## K2ZrMoO6 in P4/mmm, at 6 GPa
DFT (r2SCAN) results
volume: 12.8 Å³/atom

## Ti-Ni-Al compound TiNiAl in Amm2, [010] axis strained uniaxially by +1%
PET-OMat-S (machine-learned potential) results
volume: 14.1 Å³/atom